Calculated properties

monoclinic BaC₂ (barium acetylide) [C2/c], conduction electrons by HSE06 + SOC => Seebeck coefficient at 300 K (doping 1e+18 per cm³) -432 μV/K, Seebeck coefficient at 300 K (doping 1e+19 per cm³) -239 μV/K, Seebeck coefficient at 300 K (doping 1e+20 per cm³) -83 μV/K